Calculated properties

Compound; System; Method; Remark; Result
SiCl4 adsorbed on fluorinated hexagonal La2O3(0001), with 15.0 F per nm²; coverage 0.83 per nm², intact; rev-vdW-DF2//r2SCAN+rVV10; "not checked against measurements; one of several forms of this termination; the surface is metastable, as it has a lower form"; adsorption energy E_ads (negative = exothermic) -0.46 eV
NH3/NiSi(010), clean surface, Pnma setting (b shortest); molecular adsorbate, areal density 0.89 nm⁻²; RPBE; "not checked against measurements; the thin slab distorts; the surface is metastable, as it has a lower form"; adsorption energy E_ads (negative = exothermic) -0.70 eV
Si(OEt)4 adsorbed on hydroxylated monoclinic HfO2(-111), with 2.3 terminal OH and 2.3 bridging OH per nm²; molecular adsorbate, areal density 0.76 nm⁻²; HSE06-D3//r2SCAN+rVV10; not checked against measurements; adsorption energy E_ads (negative = exothermic) -2.73 eV
H2 on the (10-11) surface of ruthenium; -; optB88-vdW//rev-vdW-DF2; "the same calculation in rev-vdW-DF2 missed its lab check; some starts fell apart, so it may be short-lived"; E_ads (negative if bound) -0.47 eV
N2 adsorption complex on clean Co(0001); molecular adsorbate, areal density 1.19 nm⁻²; RPBE; the same calculation in r2SCAN+rVV10 missed its lab check; adsorption energy E_ads (negative = exothermic) -0.16 eV
H2S adsorbed on bare β-Si3N4(10-10); coverage 0.76 per nm², intact; RPA+rSE@PBEsol//r2SCAN+rVV10; not checked against measurements; adsorption energy E_ads (negative = exothermic) -1.06 eV
MeSH adsorbed on α-cristobalite SiO2(101) with 4.9 single silanols per nm²; coverage 0.61 per nm², intact; RPBE-D3//r2SCAN+rVV10; the same calculation in r2SCAN+rVV10 missed its lab check; adsorption energy E_ads (negative = exothermic) -0.50 eV
MoF6 adsorbed on Mo/Si-terminated tetragonal MoSi2(110); -; r2SCAN+rVV10//rev-vdW-DF2; the same calculation in rev-vdW-DF2 missed its lab check; "E_ads (negative if bound) -2.55 eV; formation energy w.r.t. Mo(s) + HF(g) + H2(g) -4.09 eV"
Co(CO)3(NO) adsorbed on Si(100)-(2×1), with one H on each dimer atom; coverage 0.85 per nm², intact; rev-vdW-DF2//r2SCAN+rVV10; "not checked against measurements; at best metastable, as a reacted form is lower in r2SCAN+rVV10"; adsorption energy E_ads (negative = exothermic) -0.28 eV
RhF3 adsorbed on Al/Rh-terminated RhAl(110); -; rev-vdW-DF2; "this method missed its lab check; some starts fell apart, so it may be short-lived"; "E_ads (negative if bound) -5.00 eV; formation energy w.r.t. Rh(s) + HF(g) + H2(g) -0.17 eV"
CO2 over fluorinated β-Ga2O3(010) bearing F at 2.9 nm⁻² in terminal and 8.7 nm⁻² in bridging sites; molecular adsorbate, areal density 0.73 nm⁻²; ωB97M-V//r2SCAN+rVV10; "not checked against measurements; the surface is metastable, as it has a lower form"; adsorption energy E_ads (negative = exothermic) -0.64 eV
SiCl4 adsorbed on Ge(100)-(2×1), with one SH and one H on each dimer, and every SH on the same side of the row; coverage 0.78 per nm², intact; RPBE-D3//r2SCAN+rVV10; not checked against measurements; adsorption energy E_ads (negative = exothermic) -0.32 eV
BF3 adsorption complex on clean Cu(111); molecular adsorbate, areal density 1.14 nm⁻²; r2SCAN+rVV10; this method missed its lab check; adsorption energy E_ads (negative = exothermic) -0.28 eV
HN(CH3)2 adsorbate on the Si/Ti-terminated Ti5Si3(0001) facet; -; r2SCAN+rVV10//rev-vdW-DF2; "the same calculation in rev-vdW-DF2 missed its lab check; run without spin, with rev-vdW-DF2's change with spin added; the program warned about an electronic state"; "E_ads (negative if bound) -1.53 eV; E_form (ref. CH4(g), NH3(g), H2(g)) 0.59 eV"
bis(1-dimethylamino-2-propoxo)copper adsorbed on hydroxylated α-Al2O3(0001), with 15.3 bridging OH per nm²; molecular adsorbate, areal density 0.73 nm⁻²; HSE06-D3//r2SCAN+rVV10; not checked against measurements; adsorption energy E_ads (negative = exothermic) -1.68 eV
MoF6 adsorbed on bare amorphous InGaZnO4; coverage 0.86 per nm², intact; rev-vdW-DF2//r2SCAN+rVV10; "not checked against measurements; partly dissociated, with a bond stretched by over 18%; one small patch, and a learned potential made the glass; a bond of the surface opens"; adsorption energy E_ads (negative = exothermic) -2.04 eV
SiF4 adsorbed on Si-terminated ZrSi2(021) (axes c < a < b); -; RPBE//rev-vdW-DF2; the same calculation in rev-vdW-DF2 missed its lab check; "E_ads (negative if bound) 0.08 eV; E_form (ref. HF(g), SiH4(g), H2(g)) -4.55 eV"
MoO2 bound to the (001) face of β-Mo2N terminated by both molybdenum and nitrogen; -; RPBE//rev-vdW-DF2; the same calculation in rev-vdW-DF2 missed its lab check; "E_ads (negative if bound) -4.95 eV; formation energy w.r.t. Mo(s) + H2O(g) + H2(g) -1.37 eV"
CH3COOH on the clean Ir(111) surface; molecular adsorbate, areal density 0.98 nm⁻²; vdW-DF2; the same calculation in r2SCAN+rVV10 missed its lab check; adsorption energy E_ads (negative = exothermic) -0.52 eV
SiH3Cl adsorbate on the Co/Si-terminated CoSi(100) facet; -; r2SCAN+rVV10//rev-vdW-DF2; "the same calculation in rev-vdW-DF2 missed its lab check; the slab's lower magnetic state isn't used"; "E_ads (negative if bound) -1.78 eV; E_form (ref. SiH4(g), HCl(g), H2(g)) -2.57 eV"
H2S adsorbed on GaN(0001), with three Cl for every four top Ga atoms; coverage 0.95 per nm², intact; rev-vdW-DF2//r2SCAN+rVV10; "not checked against measurements; the slab has an unscreened polarization field; a bond of the surface opens"; adsorption energy E_ads (negative = exothermic) -0.28 eV
RuO4 on clean monoclinic ZrO2(-111); molecular adsorbate, areal density 0.75 nm⁻²; r2SCAN+rVV10; not checked against measurements; adsorption energy E_ads (negative = exothermic) -1.33 eV
AlH3(N(CH3)3) on the (110) surface of tungsten; -; RPBE//rev-vdW-DF2; the same calculation in rev-vdW-DF2 missed its lab check; "E_ads (negative if bound) -2.93 eV; formation energy w.r.t. Al(s) + CH4(g) + NH3(g) + H2(g) 0.44 eV"
adsorption system of TaF5 on hydroxylated TiO2(001) (anatase), 4.7 terminal OH nm^-2; molecular adsorbate, areal density 0.78 nm⁻²; ωB97M-V//r2SCAN+rVV10; "not checked against measurements; partly dissociated, with a bond stretched by over 18%; the real surface's reconstruction is left out; counts from the monomer, though the vapour can be largely dimers; a bond of the surface opens"; adsorption energy E_ads (negative = exothermic) -2.35 eV
Al(C2H5)2I adsorbed on Al-terminated Al3Ti(110); -; RPBE//rev-vdW-DF2; "the same calculation in rev-vdW-DF2 missed its lab check; some starts fell apart, so it may be short-lived"; "E_ads (negative if bound) -0.30 eV; formation energy w.r.t. Al(s) + CH4(g) + HI(g) + H2(g) 1.93 eV"
O2 adsorbed on bare Si0.5Ge0.5(100), with buckled dimers (p(2×2)); coverage 0.82 per nm², intact; r2SCAN+rVV10; "this method missed its lab check; one random arrangement of the alloy; at best metastable, as a reacted form is lower in r2SCAN+rVV10"; adsorption energy E_ads (negative = exothermic) -2.37 eV
N/monolayer MoS2 (freestanding); adsorbate loading of 0.72 per nm²; HSE06-D3//r2SCAN+rVV10; not checked against measurements; "adsorption energy E_ads (negative = exothermic) -1.05 eV; binding energy relative to ½ N2 (negative = more stable than ½ N2) 3.85 eV"
adsorbed cyclo[CH(SiH3)CHCHCHCH] on C54-phase TiSi2(111) (Si termination); -; r2SCAN+rVV10//rev-vdW-DF2; "the same calculation in rev-vdW-DF2 missed its lab check; some starts fell apart, so it may be short-lived"; "E_ads (negative if bound) -0.67 eV; E_form (ref. SiH4(g), CH4(g), H2(g)) 6.09 eV"
AlCl3 on clean TiN(100); molecular adsorbate, areal density 0.86 nm⁻²; RPA@PBEsol//r2SCAN+rVV10; "not checked against measurements; counts from the monomer, though the vapour can be largely dimers"; adsorption energy E_ads (negative = exothermic) -2.68 eV
Al(CH3CH(CH2)CH3)3 adsorbed on Al/Ni-terminated NiAl(110) precovered with 7.3 CO per nm²; cell cross-section 1.64 nm^2; optB88-vdW//rev-vdW-DF2; "the same calculation in rev-vdW-DF2 missed its lab check on clean surfaces; it may split as it lands"; E_ads (negative if bound) -1.02 eV
SiI2(CH3)2 on the (110) surface of molybdenum; -; optB88-vdW//rev-vdW-DF2; "the same calculation in rev-vdW-DF2 missed its lab check; some starts fell apart, so it may be short-lived"; "E_ads (negative if bound) -1.51 eV; formation energy ΔEf with respect to gaseous CH4, SiH4, HI and H2 -2.69 eV"
SiCl4 on the bare (10-10) surface of wurtzite ZnO; molecular adsorbate, areal density 0.75 nm⁻²; RPA@PBEsol//r2SCAN+rVV10; "not checked against measurements; at best metastable, as a reacted form is lower in r2SCAN+rVV10"; adsorption energy E_ads (negative = exothermic) -0.46 eV